| Crystal | System | Theory | Remark | C IAO charge (ground state) [e] |
|---|---|---|---|---|
| SiO2 on the polar faces of 4H-SiC | C atom (bonded to 3 Si at 1.78 to 1.79 Å; 0.0 Å from the defect's centre; 0.8 Å into the 4H-SiC from the interface at the C face (000-1) of 4H-SiC) at a C dangling bond (backed by three Si) (charge -1; 0.8 Å into the 4H-SiC from the interface at the C face (000-1) of 4H-SiC) in a stack | HSE | one small model of the interface | -1.20 |